Computed values

formula  symmetry  method  remark  transverse elastic wave velocity in the polycrystal [km/s]  Debye temperature Θ_D from the average sound velocity [K]
ScIn2N3  Imm2  DFT-PBEsol  -  2.804  380.2
LuScIn₄S₈  C2/m, monoclinic  PET-MAD-S 1.6 (machine-learned potential)  -  1.886  219.1
MgBeSn₂P₂As₂  P1, triclinic  PET-OMat-S (machine-learned potential)  -  2.802  321.3
Lu₃NbO₇  Cmcm, orthorhombic  DFT-PBEsol  -  3.163  453.3
CrFe₂ZnN  P4/mmm, tetragonal  DFT-PBEsol  -  4.091  620.3
Cs2AuAlH6  Cm  DFT-HSE06  -  0.950  112.5
K₄Au₄Se₃S  Pm, monoclinic  PET-MAD-S 1.6 (machine-learned potential)  -  0.921  96.15
ordered Mg₀.₈Zn₀.₂O  Immm, orthorhombic  WC  -  5.147  797.0
Cu₂CrInO₄  C2/m, monoclinic  DFT-PBEsol  not the ground state  2.698  393.9
Rh₄SbAs₃Se₄  R3, rhombohedral  SevenNet-l3i5+D3(BJ) (machine-learned potential)  -  2.344  299.2
Pt₄NiPd₃Si₄  I4̄2m, tetragonal  PET-OMat-S (machine-learned potential)  -  1.895  262.5
Li3ClI2  Imm2  WC  -  1.246  138.3
MgCdSi₂SbAs₃  P1, triclinic  Hartree-Fock  -  3.087  342.6
ZnAlSiN₃  P2₁, monoclinic  DFT-PBEsol  -  5.186  787.4
Li2InAlS2Se2  P1  DFT-PBEsol  -  2.198  259.1
GaScAl₃N₅  P1, triclinic  DFT-PBEsol  -  4.674  691.7